First-principles data

Q: What does DFT-PBE give for the (11-20) surface of PtCuAl3 (P3m1) (6.3 Å film) (remark: doubtful: it includes the strain energy of another functional's geometry)?
A: The surface energy per unit area is 1.17 J/m².

Q: What does DFT-PBEsol give for Zr3O (P6322)?
A: The DOS within ~0.4 eV of EF is 0.691 states/eV per atom.